Simulation summary

Formula	Symmetry	System	Method	Remark	ΔE_sub [eV]
Hf4In2BN	P-3m1	Si substituting for In, 1 in 8	HSE06	-	0.30
Pd7CuAs2	I4/mmm	Si substituting for As, 1 in 6	PBEsol	doubtful: it relaxed to a cell whose proportions differ from the given one's by over 8%	-1.01
Nb3S5	P1, no. 1	substitutional Ta impurity at the Nb site (site 3 of 6), 1 out of 12	r²SCAN+SOC	doubtful: it includes the strain energy of another functional's geometry	0.19
hexagonal Sb2Te	-	substitutional As impurity at the Sb site (site 1 of 3), 1 out of 24	PET-MAD-S 1.6 (machine-learned potential)	doubtful: it includes the strain energy of another functional's geometry	0.12
Pd2Al	Pnma, no. 62	substitutional Au impurity at the Pd site (site 2 of 2), 1 out of 16	vdW-DF3-opt2	doubtful: it includes the strain energy of another functional's geometry	0.55
FeN2	Pnnm, no. 58	substitutional Ni impurity at the Fe site, 1 out of 8	BLYP	doubtful: it includes the strain energy of another functional's geometry	0.35
CuCo2Ge2	P2/c, no. 13	substitutional Ni impurity at the Co site (11-fold site), 1 out of 12	r²SCAN+rVV10	doubtful: it includes the strain energy of another functional's geometry	-0.26
Zr2Ta2MoC5	Cm, no. 8	substitutional Nb impurity at the Ta site (site 1 of 2), 1 out of 6	r2SCAN	-	0.11
fluorite CaF2	-	substitutional Co impurity at the Ca site, 1 out of 8	HSE06	-	5.13
Mo7RuN8	P3m1, no. 156	substitutional F impurity at the N site (site 4 of 4), 1 out of 16	LDA	doubtful: it includes the strain energy of another functional's geometry	0.91
NaAgF6	R-3	K substituting for Na, 1 in 4	MS2	doubtful: it includes the strain energy of another functional's geometry	-0.26
MgCdZn2S4	I-42m	Al substituting for Zn, 1 in 8	r²SCAN+D3(BJ)-ATM	-	1.05
MgAl2Se4	I-42m, no. 121	substitutional Sb impurity at the Se site, 1 out of 20	LDA	doubtful: it includes the strain energy of another functional's geometry	2.50
Y5Ir3	P63/mcm	Ni substituting for Ir, 1 in 12	PBEsol	-	1.13
Y3IrPdAgIn3	P3, no. 143	substitutional Mg impurity at the In site, 1 out of 9	SevenNet-0 (machine-learned potential)	-	0.19
scheelite CaWO4	-	substitutional Ru impurity at the Ca site, 1 out of 8	r2SCAN	-	8.37
MgLa2CoC	P4/mmm, no. 123	substitutional Al impurity at the Co site, 1 out of 6	HSE06	-	-0.70
ZnInPS	R3m, no. 160	substitutional Ag impurity at the Zn site, 1 out of 7	MACE-MPA-0 (machine-learned potential)	-	0.92
TaGe2	P3_212, no. 153	substitutional In impurity at the Ge site, 1 out of 18	r2SCAN	-	0.72
SnGaF5	C2/c, no. 15	substitutional Tl impurity at the Sn site, 1 out of 4	HSE06	doubtful: it includes the strain energy of another functional's geometry	1.65
K2HgGeSe4	I-42m	I substituting for Se, 1 in 16	PET-OMat-S (machine-learned potential)	-	0.12
SnS2	I-42d	Sb substituting for Sn, 1 in 10	HSE06	doubtful: it includes the strain energy of another functional's geometry	1.74
ordered Mg0.5Hg0.5Te	Pmn2_1, no. 31	substitutional Cd impurity at the Hg site, 1 out of 8	PBEsol	-	-0.49
Au3Al2	Pnma, no. 62	substitutional Cu impurity at the Au site (next to 6 Al and 4 Au), 1 out of 24	HSE06	-	0.61